According to PBE0-D3(BJ)//ωB97X-D3(BJ), the gas-phase dissociative electron attachment e⁻ + InCl(OMe) → In(OMe) + Cl⁻ (remark: not checked against measurements) has a thermochemical threshold E_th(0 K) of -1.44 eV.

At the ωB97M-V//ωB97X-D3(BJ) level, the AlF(NH2)⁺ + NH2⁻ channel in the electron-impact ion-pair dissociation of gas-phase AlF(NH2)2 (remark: not checked against measurements) shows a thermochemical threshold E_th(0 K) of 11.48 eV.

According to ωB97M-V//ωB97X-D3(BJ), the gas-phase dissociative ionization e⁻ + CoCl2(SMe2) → CoCl(SMe2) + Cl⁺ + 2 e⁻ (remark: not checked against measurements) has a thermochemical threshold E_th(0 K) of 16.61 eV.

At the PBE0-D3(BJ)//ωB97X-D3(BJ) level, the gas-phase dissociative ionization e⁻ + GeEt2 → GeEt⁺ + C2H5 + 2 e⁻ (remark: not checked against measurements) shows a thermochemical threshold E_th(0 K) of 9.28 eV.

According to CCSD(T)//ωB97X-D3(BJ), the gas-phase dissociative electron attachment e⁻ + SnMeF → SnF⁻ + CH3 (remark: not checked against measurements) has a thermochemical threshold E_th(0 K) of 1.31 eV.

At the B2GP-PLYP-D3(BJ)//ωB97X-D3(BJ) level, the gas-phase EI fragmentation CF3CH2OCF2CHF2 + e⁻ → [CHF2CFOCH2CF3]⁺ + F + 2e⁻ (parent molecule: 1,1,2,2-tetrafluoroethyl 2,2,2-trifluoroethyl ether) (remark: this method's mean absolute error is over its lab check's limit) shows a thermochemical threshold E_th(0 K) of 12.70 eV.

According to ωB97M-V//ωB97X-D3(BJ), the gas-phase dissociative ionization e⁻ + Se(OH)(OMe) → Se(OMe)⁺ + OH + 2 e⁻ (remark: not checked against measurements) has a thermochemical threshold E_th(0 K) of 11.58 eV.

At the B2GP-PLYP-D3(BJ)//ωB97X-D3(BJ) level, the electron-induced loss of a singly charged iodine cation from gas-phase BF2I leaving neutral BF2 and 2 free electrons (remark: not checked against measurements) shows a thermochemical threshold E_th(0 K) of 13.72 eV.